Calculated properties

intermetallic RbIn₄ (I4/mmm) by r²SCAN => net magnetic moment μ 0.00 μ_B/atom
LiMnPO₄ (Cc) by derived from the RPA on the spins' coupling (on r2SCAN+U's orbitals) (remark: too small to rank the orders) => EFM − E_AFM for the lowest antiparallel configuration (RPA) 2.8 meV per magnetic atom
Rb₃AsS₄ (I-43m) by HSE06 => calculated smallest direct band-gap energy Eg,dir 3.40 eV
hafnium nickel boride (HfNi₂B₂) (C2/c) by r²SCAN => enthalpy of formation -0.58 eV per atom
yttrium zirconium oxide (YZr₅O₁₂) (P1) by r²SCAN => bulk modulus B 197 GPa
α-Ti₂Be₁₇ by r²SCAN => D_calc 2.48 g/cc, decomposition energy (negative if stable) -36 meV/atom, cohesive energy per atom 4.10 eV per atom, density of states at the Fermi energy 0.19 per eV per atom [measured: density 2.46 g/cm³ (rhombohedral, X-ray density)]
rubidium lead sulfide (Rb₂Pb₂S₃) (I2₁3) by r2SCAN+rVV10 => shear modulus 2 GPa, Young's modulus (Y) 6 GPa
mercury cadmium telluride (HgCd₂Te₃) (Cc) by HSE06 => enthalpy of formation -0.49 eV per atom
Ag₂InBSe₄ (I-4) by HSE06 => calculated band-gap energy 1.56 eV
Mn2B3 (Cmcm) by r2SCAN+DMFT at 600 K with a fixed double counting => proportion of states on the magnetic ions at the poorer edge of the DMFT band gap, defined as 0 if the gap is absent or set by a broad band 0.00 %
irarsite (IrAsS) (P2₁3) by r²SCAN => bulk modulus B 182 GPa
NiV11O18 (P1) by r2SCAN+U (remark: the magnetic order is undecided) => max. atomic moment 1.63 Bohr magnetons, saturation magnetization 0.73 T, absolute DOS spin polarization at EF 100 %, ferromagnetic stabilization energy relative to the lowest competing magnetic order -9 meV per magnetic atom
AgBC₄N₄ (P-43m) by HSE06 => calculated smallest direct band-gap energy Eg,dir 6.09 eV
Ba3VO5 (I4/mcm) by r2SCAN+U => bulk modulus B 77 GPa
Fe2BeSi (Fm-3m), no spin by r²SCAN => enthalpy of formation -0.13 eV per atom
ZnSeO₄ (I-4) by r²SCAN => calculated smallest direct band-gap energy Eg,dir 4.40 eV